antimony telluride, point defect Pb_{Sb} in a sheet, doped with 12.5% lead / r2SCAN / z_max − z_min of the atomic positions 7.440 angstrom / ⟨dNN⟩ (dopant site, 6-fold coordination) 3.185 angstrom / change in the in-plane area per atom 0.028 %
YbIn3, (111) film, about 8 Å thick, with Ga for the outermost In / PBEsol (remark: doubtful) / z_max − z_min of the atomic positions 5.330 angstrom / nearest-neighbor distance between a substituted site and the rest of the film 2.955 angstrom
ZnBi2F12, neutral point defect V_{F} (site 1 of 6) in a sheet, supercell of 30 atoms / PBEsol / z_max − z_min of the atomic positions 8.120 angstrom / avg. 1NN radial relaxation around the defect (+ outward, − inward) 0.719 angstrom / maximum host-atom displacement Δr_max 1.446 angstrom
AgAuCl4, neutral Cl-on-Au antisite in a sheet, 36-atom cell / HSE06 / z_max − z_min of the atomic positions 2.975 angstrom / avg. 1NN radial relaxation around the defect (+ outward, − inward) -0.016 angstrom / maximum host-atom displacement Δr_max 0.095 angstrom
Mo4S5Se2Te, neutral Mo vacancy (next to 5 S and 1 Te) in a sheet, 36-atom cell / r2SCAN / z_max − z_min of the atomic positions 3.662 angstrom / avg. 1NN radial relaxation around the defect (+ outward, − inward) -0.020 angstrom / maximum host-atom displacement Δr_max 0.523 angstrom
HfZr2S3Se3, neutral S vacancy (next to 1 Hf and 2 Zr) in a sheet, 27-atom cell / r2SCAN / z_max − z_min of the atomic positions 3.200 angstrom / avg. 1NN radial relaxation around the defect (+ outward, − inward) 0.345 angstrom / maximum host-atom displacement Δr_max 0.354 angstrom
MoVS3Se, point defect I_{S} (site 2 of 3) in a sheet, doped with 8.33% iodine / r2SCAN / z_max − z_min of the atomic positions 3.556 angstrom / ⟨dNN⟩ (dopant site, 3-fold coordination) 2.768 angstrom / change in the in-plane area per atom 1.567 %
Sn3S4Se2, point defect P_{Se} in a sheet, doped with 16.7% phosphorus / r2SCAN / z_max − z_min of the atomic positions 3.264 angstrom / ⟨dNN⟩ (dopant site, 3-fold coordination) 2.617 angstrom / change in the in-plane area per atom -0.998 %